First-principles data

With r2SCAN meta-GGA, we obtain for the H_i defect in amorphous In-Ga-Sn-Zn oxide (In:Ga:Sn:Zn = 2:1:1:2) (mean over O sites bonded to 1 In + 2 Ga + 1 Zn) (remark: a learned potential made the glass; not checked against measurements) an energy relative to the average O site (charge +1) of 0.19 eV.

With r2SCAN meta-GGA, we obtain for interstitial H in amorphous In-Al-Zn oxide (In:Al:Zn = 3:1:2) (mean over O sites bonded to 3 In) (remark: a learned potential made the glass; not checked against measurements) an energy relative to the average O site (charge +1) of -0.21 eV.